Computed values

Crystal & Space group & Case & experimental value & Functional & Remark & Result \\
\hline
Sc2Si4O11 & P-1 & - & - & DFT (r2SCAN) & - & volume 11.5 A^3/atom \\
CuAu3Ga2Al2Te8 & P2 & - & - & hybrid DFT (HSE06) & - & density 5.97 g/cm^3; energy relative to competing phases 32 meV atom⁻¹ \\
Mo5Ru3Al2 & P4/mmm & - & - & r2SCAN, from the Fermi surface & - & average plasma frequency 4.32 eV \\
Sr4CrTiV2O12 & Cmmm & - & - & r2SCAN+U & - & E_form -3.03 eV per atom \\
Nb4C3N & Pm-3m & (100) surface & - & DFT (r2SCAN) & - & surface formation energy 1.49 J m⁻² \\
Na2PbNiO4 & P2/m & temperature: 300 & - & Boltzmann equation in r2SCAN+U & - & average frequency-normalised phonon broadening at room temperature at the r2SCAN+U level 2.6 %; κ_C/(κ_P + κ_C) at room temperature (r2SCAN+U phonon BTE) 4.68 % \\
Y3SiSe2 & Immm & (130) surface & - & DFT (r2SCAN) & - & work function φ 2.99 eV \\
ordered W0.875Mo0.125Te2 & Pm & - & - & r2SCAN+rVV10 & - & Λ_50 at room temperature (phonon BTE, r2SCAN) 76.0 nm; fractional four-phonon contribution to the inverse lifetime of heat-carrying phonons at room temperature from Boltzmann transport theory at the r2SCAN level 2.0 % \\
SrAgAl4Si2 & R-3m & - & - & DFT (r2SCAN) & - & volume 21.0 A^3/atom \\
Rb2Sn2O3 & I213 & - & - & TASK & - & excess of the minimum direct energy gap over E_g (DFT, TASK functional) 0.02 eV \\
CuBe2BS4 & I-4 & - & - & DFT (r2SCAN) & - & G 68 GPa; Young's modulus E 170 GPa \\
SnNb2O4 & R3m & - & - & r2SCAN+rVV10 & - & G 35 GPa; Young's modulus E 89 GPa \\
CuInSn2S4 & P21/c & NM calculation & - & r2SCAN+rVV10 & - & E_form -0.54 eV per atom \\
TaOCl3 & P42/mnm & element: O & - & the Bethe-Salpeter equation for an X-ray absorption spectrum (on r2SCAN's bands) & - & X-ray absorption cross section at the first maximum of the oxygen K edge from the Bethe–Salpeter equation 3.22 Mb \\
Rb4NbInP4 & I222 & - & - & DFT (r2SCAN) & - & volume 32.7 A^3/atom \\
half-Heusler MgCuSb & - & - & - & DFT (r2SCAN) & - & E_form -0.34 eV per atom \\
CaV4O11 & C2/m & - & - & DFT (r2SCAN) & - & G 24 GPa; Young's modulus E 57 GPa \\
GaAl3As4 & P-43m & - & - & r2SCAN+rVV10 & - & B_0 77 GPa \\
cubic Laves phase CuBe2 & - & spin-orbit: if heavy & - & r2SCAN with the coupling to phonons & - & γ (r2SCAN, with SOC correction if any) 1.15 mJ/(mol K²) \\
hexagonal Mn3Sn & P63/mmc & - & - & DFT (r2SCAN) & - & net magnetic moment μ 0.00 μB/atom \\
Ta13Nb2 & P42/mnm & (100) surface & - & DFT (r2SCAN) & - & work function φ 3.93 eV \\
ZnMnSnN3 & C222 & - & - & DFT (r2SCAN) & - & E_form -0.13 eV per atom \\
Ba4Bi2Cd2O10(O2) & Cm & (201) surface & - & DFT (r2SCAN) & may be polar & surface formation energy 0.84 J m⁻² \\
V6CoGa & P4/mmm & - & - & DFT (r2SCAN) & - & density 6.85 g/cm^3; energy relative to competing phases 98 meV atom⁻¹; cohesive energy per atom 4.57 eV per atom; DOS(E_F) 0.88 per eV per atom \\
(B2P3H12)(BF4) & P1 & (011) surface & - & r2SCAN+rVV10 & - & surface formation energy 0.14 J m⁻² \\
AgCuWTe4 & I222 & temperature: 600, bands: hse06, carriers: holes, doping: 19 & - & r2SCAN's bands fitted to HSE06's (with spin-orbit coupling) & - & HSE06+SOC band gap of the bands used 0.96 eV \\
CuAlO2 & P63/mmc & temperature: 300 & CuAlO2 (delafossite, R-3m): thermal conductivity 3.5 W/(m K) (298 K, bulk material) & Boltzmann equation in PET-MAD, on a structure that the potential relaxed and DFT didn't & - & MLIP-BTE ⟨κ_lat⟩ at room temperature 57.07 W/mK; lattice thermal conductivity along the most conductive direction at room temperature from the Boltzmann transport equation with a machine-learned potential 66.19 W/mK; κ_L along the lowest-κ direction at room temperature (MLIP, BTE) 52.51 W/mK; MLIP-based Boltzmann-transport lattice thermal conductivity anisotropy (highest/lowest direction) at room temperature 1.26; mean phonon thermal conductivity κ_ph at room temperature for isotopically pure material (Boltzmann transport, machine-learned force field) 58.39 W/mK; mean frequency-normalised phonon linewidth at room temperature from MLIP-based Boltzmann transport 0.90 % \\
MgAlSbTe & Pna21 & (210) surface & - & DFT (r2SCAN) & - & E_vac − E_VBM 5.27 eV \\
SrLa7Ni4Se8S8 & Cm & - & - & DFT (PBEsol) & - & net magnetic moment μ 0.00 μB/atom \\
TaMoO4 & I41md & - & - & r2SCAN+U & - & B_0 225 GPa \\
Hf2B2C & R-3m & - & - & phonons alone in r2SCAN, at 300 K & - & electron λ_mfp (300 K, r2SCAN) 35.1 nm \\
calcium titanium phosphate & R-3 & - & - & DFT (r2SCAN) & - & density 2.96 g/cm^3; energy relative to competing phases -20 meV atom⁻¹; cohesive energy per atom 5.97 eV per atom \\